Computed values

Within DFT (r2SCAN), Fe1 O1 S1 Sn1 [P4/nmm, No. 129] is found to have a log moment slope with log volume of -0.09 and a hydrostatic bulk modulus of 46.0 GPa.
Within DFT (r2SCAN), the yttrium nickel iridium germanide Y2Ni3IrGe4 [P-4m2, No. 115] is found to have a log moment slope with log volume of 7.06 and a hydrostatic bulk modulus of 139 GPa.
Within DFT (r2SCAN), HfMn6Sn6 intermetallic [P6/mmm, No. 191] is found to have a log moment slope with log volume of 0.94 and a hydrostatic bulk modulus of 64.9 GPa.
Within DFT (r2SCAN), La3ScMg2 [P4/mmm] is found to have a log moment slope with log volume of 6.18 and a hydrostatic bulk modulus of 34.2 GPa.
Within DFT (r2SCAN), ZrTi2Nb intermetallic [P4/mmm, No. 123] is found to have a log moment slope with log volume of 1.54 and a hydrostatic bulk modulus of 108 GPa.
Ni2RhGe [Fmmm] was studied in DFT (r2SCAN), where its log moment slope with log volume equals 1.62 and its hydrostatic bulk modulus equals 214 GPa.
Within DFT (r2SCAN), Ta2Mn3Al intermetallic [P6_3/mmc, No. 194] is found to have a log moment slope with log volume of 2.41 and a hydrostatic bulk modulus of 138 GPa.
the strontium calcium ruthenium oxide SrCaRu2O6 [Pmc2_1, No. 26] was studied in DFT (r2SCAN), where its log moment slope with log volume equals 0.05 and its hydrostatic bulk modulus equals 191 GPa.
Ti4NbIr intermetallic [C2/m, No. 12] was studied in DFT (r2SCAN), where its log moment slope with log volume equals 4.82 and its hydrostatic bulk modulus equals 156 GPa.
the strontium manganese platinum antimonide Sr2MnPt4Sb3 [P-4m2, No. 115] was studied in DFT (r2SCAN), where its log moment slope with log volume equals 0.27 and its hydrostatic bulk modulus equals 97.8 GPa.
Within DFT (r2SCAN), the chromium tin sulfide CrSnS2 [R-3m, No. 166] is found to have a log moment slope with log volume of 0.39 and a hydrostatic bulk modulus of 65.5 GPa.
Ti2CoPd intermetallic [P4/mmm, No. 123] was studied in DFT (r2SCAN), where its log moment slope with log volume equals 2.48 and its hydrostatic bulk modulus equals 160 GPa.
Within DFT (r2SCAN), Mg4FeRh5 [P4/mmm] is found to have a log moment slope with log volume of 0.33 and a hydrostatic bulk modulus of 140 GPa.
HfZrFe2 intermetallic [Fm-3m, No. 225] was studied in DFT (r2SCAN), where its log moment slope with log volume equals 3.94 and its hydrostatic bulk modulus equals 138 GPa.
As1 C2 In1 Mn4 [P-6m2, No. 187] was studied in DFT (r2SCAN), where its log moment slope with log volume equals 1.42 and its hydrostatic bulk modulus equals 140 GPa.
Within DFT (r2SCAN), Fe3Ni8 intermetallic [C2/m, No. 12] is found to have a log moment slope with log volume of 0.58 and a hydrostatic bulk modulus of 206 GPa.
Within r2SCAN+rVV10, Sr3Rh4Bi4 intermetallic [I-43m, No. 217] is found to have a log moment slope with log volume of 0.30 and a hydrostatic bulk modulus of 80.1 GPa.
Within DFT (r2SCAN), V3NiPt4 intermetallic [Pmmm, No. 47] is found to have a log moment slope with log volume of 3.33 and a hydrostatic bulk modulus of 218 GPa.
Within DFT (r2SCAN), Hf2FePt intermetallic [P4/mmm, No. 123] is found to have a log moment slope with log volume of 1.99 and a hydrostatic bulk modulus of 169 GPa.
Within DFT (r2SCAN), Cr3N2 [C2/m] is found to have a log moment slope with log volume of 2.57 and a hydrostatic bulk modulus of 140 GPa.
the titanium cobalt silicide Ti3Co2Si3 [Cmcm, No. 63] was studied in DFT (r2SCAN), where its log moment slope with log volume equals 9.21 and its hydrostatic bulk modulus equals 171 GPa.
the vanadium manganese gallium carbide VMn3Ga2C2 [P3m1, No. 156] was studied in DFT (r2SCAN), where its log moment slope with log volume equals 0.71 and its hydrostatic bulk modulus equals 160 GPa.
MnCoRh2 intermetallic [P4/mmm, No. 123] was studied in DFT (r2SCAN), where its log moment slope with log volume equals 0.37 and its hydrostatic bulk modulus equals 192 GPa.
Within DFT (r2SCAN), Zr2TiZn [P4/mmm] is found to have a log moment slope with log volume of 2.99 and a hydrostatic bulk modulus of 96.0 GPa.
Within DFT (r2SCAN), HfCo2Ga5 intermetallic [I4/mmm, No. 139] is found to have a log moment slope with log volume of 5.00 and a hydrostatic bulk modulus of 131 GPa.
CuAl2-type FeSn2 was studied in DFT (r2SCAN), where its log moment slope with log volume equals 1.22 and its hydrostatic bulk modulus equals 79.7 GPa.
the chromium aluminum germanide CrAlGe [P3_212, No. 153] was studied in DFT (r2SCAN), where its log moment slope with log volume equals 1.87 and its hydrostatic bulk modulus equals 79.6 GPa.
MgCo6Ga5 intermetallic [Immm, No. 71] was studied in DFT (r2SCAN), where its log moment slope with log volume equals 4.22 and its hydrostatic bulk modulus equals 145 GPa.
Ca1 Cu3 Mn3 O12 Ru1 [R-3, No. 148] was studied in r2SCAN+U, where its log moment slope with log volume equals 1.11 and its hydrostatic bulk modulus equals 202 GPa.
Within DFT (r2SCAN), Hf4CoNi intermetallic [I422, No. 97] is found to have a log moment slope with log volume of 6.85 and a hydrostatic bulk modulus of 121 GPa.
Within DFT (r2SCAN), HfCoPtZn intermetallic [F-43m, No. 216] is found to have a log moment slope with log volume of 0.91 and a hydrostatic bulk modulus of 174 GPa.
the iron iridium phosphide Fe3IrP2 [Pmc2_1, No. 26] was studied in DFT (r2SCAN), where its log moment slope with log volume equals 1.44 and its hydrostatic bulk modulus equals 221 GPa.